Computed values

m-HfO2, Al_Hf-V_O pair, charge +2, spin 1/2, on the O site with 3 Hf at a mean 2.08 Å, about C1 symmetry, nucleus: Al with 5 O at 1.85 to 1.91 Å, part of the defect, 1.86 Å from the atom with the most spin by r2SCAN on HSE06 geometries (remark: the isotropic part lacks core polarization) => isotropic ²⁷Al hyperfine coupling a -27.1 MHz, axial ²⁷Al hyperfine coupling b (A∥ = a + 2b) 1.01 MHz
single copper adatom on Cu(100) under a 1.5% biaxial compressive strain by transition-state theory on RPBE with r2SCAN+rVV10's prefactor (remark: not checked against measurements; the prefactor is assumed, and may be tenfold off) => rate per path of exchange with a surface atom (25 °C) 0.0025 s⁻¹, rate per path of exchange with a surface atom (100 °C) 2.8 s⁻¹, rate per path of exchange with a surface atom (250 °C) 8200 s⁻¹, rate per path of exchange with a surface atom (400 °C) 690000 s⁻¹
amorphous GaZnO_x (Ga/Zn = 2/1), Ga atom (neighbours O at 1.85, 1.89, 1.92 and 2.24 Å; H at 1.65 Å; nearest metal Ga at 2.88 Å; 1.65 Å from the defect) at an O vacancy holding one H (charge 0; as H on metal; the missing O was bonded to 3 Ga; nearest metals Ga at 1.7 Å, Ga at 1.7 Å, Ga at 2.0 Å, Ga at 3.3 Å and Zn at 3.4 Å) by r²SCAN (remark: a learned potential made the glass; this form is never the stable one in HSE06) => net s spin on the atom (in its PAW sphere) 0.023 electrons, net p spin on the atom (in its PAW sphere) 0.026 electrons, net d spin on the atom (in its PAW sphere) 0.006 electrons
InGaZnO4 [P2/m], vacancy of O next to interstitial H, Ga and Zn ordered in rows, charge +1, Cs symmetry, local vibrational mode: the highest of 3, mainly a stretch of Ga-H by r²SCAN => harmonic wavenumber 1172 cm-1, harmonic wavenumber (84-site cell, one k-point) 1156 cm-1, harmonic wavenumber (D in place of the defect's H) 846 cm-1
reaction Ti(N(CH3)2)(Cp)* → Ti(N(CH3)2)* + (Cp)* on Si-terminated C54-TiSi2(111) by r2SCAN+rVV10//rev-vdW-DF2 (remark: this method puts whole depositions too far uphill; the surface itself rearranges) => reaction energy (each species adsorbed separately) 1.09 eV
parallel bilayer of SnS2 on ZrS2 with its upper layer shifted 5/6 of the cell's long diagonal from AbC CaB stacking, sites lettered from the bottom, anions in capitals, strained to a common lattice, AbC AbC is at 1/3 by r2SCAN+rVV10 (remark: not checked against measurements) => energy relative to AbC AbC stacking 49.64 meV per unit cell, interlayer spacing between the facing atomic planes 3.406 Å, electrostatic potential step (vacuum above minus below) 60.7 mV
hydroxylated monoclinic ZrO2(-111), with 4.5 bridging OH per nm², Cl atom (in C3H7Cl2Si; bonded to Si, and to Zr of the surface; Cl-Si 2.25 Å, Cl-surface Zr 2.73 Å) of reacted Si(nPr)Cl3 (split into C3H7Cl2Si (on O and Zr) and Cl (on Zr)), coverage 0.75 per nm² by r2SCAN ΔSCF on r2SCAN+rVV10 geometries (remark: not checked against measurements; other products may be lower) => core-level Cl 2p3/2 binding-energy shift (relative to Cl bonded to Si in gaseous Si(nPr)Cl3) -2.26 eV, initial-state part of the Cl 2p3/2 shift (relative to Cl bonded to Si in gaseous Si(nPr)Cl3) -0.70 eV, final-state (screening) part of the Cl 2p3/2 shift (relative to Cl bonded to Si in gaseous Si(nPr)Cl3) -1.56 eV
gaseous W(OiPr)5 by ωB97M-V//PBE0-D3(BJ) => ground-state spin multiplicity 2
NH2⁻ formation via Mo atom loss upon electron attachment to gas-phase Mo(NH2) by PBE0-D3(BJ)//ωB97X-D3(BJ) (remark: not checked against measurements; a structure keeps a stray imaginary mode) => thermochemical threshold energy at 0 K 2.10 eV
interstitial H near the monoclinic HfO2(001)/amorphous SiO2 interface, depth of 1.6 Å in amorphous SiO2 from interface 1, 1 O neighbor(s) in charge state +1, 1 Si neighbor(s) in charge state -1 by HSE (remark: one site in one model; includes a wider rearrangement of the stack; the H stays a proton, with its electrons on the stack's own atoms; this method missed its lab check) => effective correlation energy U (charge 0) -2.31 eV
interstitial C at the coincidence interface of B20 CoSi(001) with Ti(0001), 1.15 nm² of interface per solute atom, supercell with 6:15 surface cells, rotation angle 0°, in-plane strains in Ti of 3.4% and -0.5% by GGA-PBEsol (remark: the same calculation in r2SCAN missed its lab check; an idealized interface, with no sites tried inside the Ti; the partner has distorted; the interface was relaxed in a higher electronic state; a lower, rearranged form isn't counted; the conductor would break within itself first) => Rice-Wang change in the work of separation per solute atom (negative if embrittling) (solute on the Ti fracture surface) 0.17 eV
Ti at the Σ5 (310)[001] symmetric tilt grain boundary in fcc Al, 0.99 solute atoms per nm² by GGA-PBEsol (remark: the same calculation in r2SCAN missed its lab check; the solute's site lies off the boundary plane) => segregation energy from its most stable site in bulk Al (negative if bound) (most stable site) 0.06 eV
freestanding (-111)-oriented monoclinic HfO2 (P21/c) thin film with a thickness of 6 cation layers, unpassivated, 44 Å² cell containing 1 Ca_Hf and 1 oxygen vacancy, dopants in the first cation layer at the surface by one-shot HSE06 on r2SCAN+rVV10 orbitals and geometries (remark: not checked against measurements; the k-mesh can miss a band edge) => ionisation energy (face near the dopants) 6.69 eV, ionisation energy (far face) 7.59 eV, electron affinity (face near the dopants) 1.28 eV, electron affinity (far face) 2.19 eV, calculated band gap (counting any surface states) 5.40 eV
pair of neutral Nb and Sb atoms in vacuum, lowest unrestricted SCF solution located by scalar-relativistic r2SCAN => net number of unpaired spins (0.8 Å apart) 0.00, net number of unpaired spins (0.9 Å apart) 0.00, net number of unpaired spins (1 Å apart) 0.00, net number of unpaired spins (1.1 Å apart) 0.00, net number of unpaired spins (1.2 Å apart) 0.00, net number of unpaired spins (1.3 Å apart) 2
bare W(110) versus amorphous SiO2 with 4.1 OH per nm², initial uptake of Hf(NO3)4 after the inhibitor acetylacetone (enol) (100 Pa; a layer with a one-molecule gap in each cell wherever it stays), precursor at 10 Pa by transition-state theory on optB88-vdW//r2SCAN+rVV10 (no better than guessing on published processes) (remark: r2SCAN+rVV10 missed its lab check on sticking probabilities; first steps on ideal surfaces, not a film's selectivity; one patch of a glass that a learned potential made; the limits are for a further step that takes 1 s or no time; the slab has a lower form; this approach missed its lab check on selectivity; uptake on W(110) may be too high) => lower limit of log10 of the uptake rate on W(110) over that on SiO2 (150 °C) 0.0, upper limit of log10 of the uptake rate on W(110) over that on SiO2 (150 °C) 1.5
HfGa [No. 57], structure relaxed with r2SCAN, axes chosen so that a > b > c by PBEsol + Boltzmann transport with a constant mean free path (remark: the same calculation in r2SCAN missed its lab check; so anisotropic that a polycrystal's value can lie far from the mean) => apparent carrier density from the size of the mean Hall coefficient at 295 K 1.15 ×10²² cm⁻³, Hall mobility at 295 K per nm of mean free path 1.90 cm²/(V s)